Computed values

compound, symmetry, method, result
Ba3Fe2TiO9, P63mc, r2SCAN+U, occupation n_5p per Ba atom 5.9; VBM-referenced center of mass of the occupied Ba 5p partial DOS -10.32 eV; occupation n_3d per Fe atom 5.6; VBM-referenced center of mass of the occupied Fe 3d partial DOS -5.63 eV; occupation n_3d per Ti atom 2.0; VBM-referenced center of mass of the occupied Ti 3d partial DOS -2.96 eV
Ti2BiN (titanium bismuth nitride), "P6_3/mmc, hexagonal", r2SCAN meta-GGA, occupation n_2p per N atom 4.2; barycentre of the filled part of the N 2p band referenced to the Fermi energy -5.40 eV
HfTiMoNi intermetallic, "F-43m, cubic", r2SCAN meta-GGA, occupation n_5d per Hf atom 3.1; barycentre of the filled part of the Hf 5d band referenced to the Fermi energy -2.31 eV; occupation n_3d per Ti atom 2.8; barycentre of the filled part of the Ti 3d band referenced to the Fermi energy -1.76 eV; occupation n_4d per Mo atom 5.7; barycentre of the filled part of the Mo 4d band referenced to the Fermi energy -1.70 eV
Ag3InS3 (silver indium sulfide), "P2_1/c, monoclinic", r2SCAN meta-GGA, occupation n_4d per Ag atom 9.8; VBM-referenced center of mass of the occupied Ag 4d partial DOS -3.44 eV; occupation n_5s per In atom 1.0; VBM-referenced center of mass of the occupied In 5s partial DOS -6.54 eV; occupation n_5p per In atom 1.6; occupation n_3p per S atom 4.8